When a surface O atom (bonded to Si; accepting an H bond from N, accepting an H bond from O; 0.5 Å below the adsorbate-free surface's top heavy atom) beside reacted Hf(NEtMe)4 (turned into C12H34HfN4 (with H2 from the slab, on O)) on SiO2(101) (α-cristobalite, single SiOH: 4.9 nm⁻²) (surface concentration Γ = 0.61 nm⁻²) is calculated with PBEsol ΔSCF on r2SCAN+rVV10 geometries (remark: its lab check passed, but had no case like this; other products may be lower), the O 1s BE (vs. E_vac of the adsorbate-free surface, one-point calibration to experiment) is 535.29 eV and the O 1s BE shift from the substrate signal is -2.65 eV.